Computed values

[r²SCAN] F6 Mo1 Sr1 [P312]: calculated maximum bandgap in the neighbourhood of the Fermi energy = 4.125 eV, calculated energy gap between occupied and unoccupied states = 0.584 eV
[HSE] CdGa2SiO6 [P-3m1], neutral Ga vacancy, 40-atom cell: calculated maximum bandgap in the neighbourhood of the Fermi energy = 1.277 eV, calculated energy gap between occupied and unoccupied states = 0.000 eV, total spin moment ms of the cell = 3 μB, largest single-site spin moment (m_max) = 0.810 μB